First-principles data

crystal; system; theory; remark; result
amorphous In-Zn oxide (In:Zn = 1:2); Zn atom (bonded to 4 O at 1.95 to 2.02 Å) (the lower in coupling of 2 such), defect-free, quenched sample 7; HSE06 on r2SCAN geometries; "such values missed their lab check; a learned potential made the glass"; ⁶⁷Zn quadrupole coupling constant (C_Q) -12.3 MHz
unsupported (001) nanosheet comprising 6 cationic layers of m-ZrO2 (P21/c); 2×1 cell, bare, 2 Sc on Zr sites and 1 O vacancy per 54 Å² cell, dopants in the outermost cation layer; r2SCAN+rVV10; not checked against measurements; "average bond-vector distortion on doping, cation layer 1 counted from the dopant side 0.45 Å; average bond-vector distortion on doping, cation layer 2 counted from the dopant side 0.18 Å; average bond-vector distortion on doping, cation layer 3 counted from the dopant side 0.06 Å; average bond-vector distortion on doping, cation layer 4 counted from the dopant side 0.02 Å; average bond-vector distortion on doping, cation layer 5 counted from the dopant side 0.02 Å; average bond-vector distortion on doping, cation layer 6 counted from the dopant side 0.01 Å"
a-Ga-Zn-O (cation ratio Ga:Zn = 5:1); "O atom (bonded to 3 Ga; 2.80 Å from the defect) at an O vacancy holding two H (charge 0; as two H on metals; the missing O was bonded to 3 Ga; nearest metals Ga at 1.8 Å, Ga at 2.1 Å, Ga at 2.2 Å, Ga at 3.1 Å and Zn at 3.4 Å)"; HSE06 on r2SCAN geometries; "such values missed their lab check; a learned potential made the glass"; ¹⁷O C_Q 4.93 MHz
α-cristobalite SiO2(101) with 4.9 single silanols per nm²; "Sb atom (in C8H23OSb2Si2; bonded to 2 Si and Sb) of the adsorbed product of the step O-Sb(OEt)2* + Sb(SiMe3)3 → O-Sb(OEt)(Sb(SiMe3)2)* + SiMe3(OEt) (earlier: Sb(OEt)3 binds at O-H and loses OEt as EtOH), coverage 0.61 per nm²"; PBEsol ΔSCF on r2SCAN+rVV10 geometries; "its lab check passed, but had no case like this; its calibration, in a metal, may not carry over; the product may have lower forms; less sure, as electrons probably drifted into a level that the hole pulls down"; BE(Sb 3d5/2) relative to E_vac of the surface prior to adsorption (single-line experimental calibration) 533.50 eV